## Ga₂CdHf in #123, in the unit cell of HfZnGa₂
GGA-PBEsol results
density of states within about 0.2 eV of the Fermi energy: 0.275 states/eV per atom
⟨v_F⟩: 8.479 10⁵ m/s
Hill-averaged shear modulus G_H: 77.71 GPa
modulus of elasticity (Hill average): 201.6 GPa
stiffness matrix element C11: 254.9 GPa
stiffness matrix element C12: 142.6 GPa

## FeNi3S4 in P-43m
r²SCAN results
remark: doubtful
density of states within about 0.2 eV of the Fermi energy: 0.536 states/eV per atom
spin polarisation of the electronic states near the Fermi level: 64.04 %
Hill-averaged shear modulus G_H: 26.52 GPa
modulus of elasticity (Hill average): 68.66 GPa
stiffness matrix element C11: 110.0 GPa
stiffness matrix element C12: 28.46 GPa

## Hg₂PdNi in #123
r²SCAN results
density of states within about 0.2 eV of the Fermi energy: 0.375 states/eV per atom

## GeSe (germanium selenide) in #51
HSE06+D3(BJ) results
density of states within about 0.2 eV of the Fermi energy: 0.019 states/eV per atom

## D0a Ni₃Mo, (001)-plane biaxial strain: +0.8%
GGA-PBEsol results
density of states within about 0.2 eV of the Fermi energy: 0.821 states/eV per atom
energy relative to the unstrained structure: 2.023 meV/atom
half-trace of the in-plane stress tensor (compression negative): 3.499 GPa

## CaNiO3 in Pm-3m
r²SCAN+rVV10 results
remark: doubtful
density of states within about 0.2 eV of the Fermi energy: 0.593 states/eV per atom
highest spin magnetic moment among all atomic sites: 0.571 Bohr magnetons

## Nb₂Hf₃C₃N₂ in #139
N12 results
density of states within about 0.2 eV of the Fermi energy: 0.325 states/eV per atom

## AuNi₆Pt in #123, (001)-plane biaxial strain: -1.5%
r²SCAN results
density of states within about 0.2 eV of the Fermi energy: 1.279 states/eV per atom
spin polarisation of the electronic states near the Fermi level: -75.79 %
highest spin magnetic moment among all atomic sites: 0.788 Bohr magnetons

## Cu₃Au₂ in #12
r²SCAN results
density of states within about 0.2 eV of the Fermi energy: 0.279 states/eV per atom
E − E(R3̄m): -80.85 meV/atom

## NiPt₂RhMo₄ in #38
GGA-PBEsol results
density of states within about 0.2 eV of the Fermi energy: 0.994 states/eV per atom

## SrCo2O3 in Cmmm
GGA-PBEsol results
density of states within about 0.2 eV of the Fermi energy: 0.856 states/eV per atom
spin polarisation of the electronic states near the Fermi level: -73.77 %

## Nb3Al in P4/mmm, +3% shear strain between [110] and [001]
r²SCAN results
density of states within about 0.2 eV of the Fermi energy: 0.625 states/eV per atom
energy relative to the unstrained structure: 2.392 meV/atom
shear stress: 1.531 GPa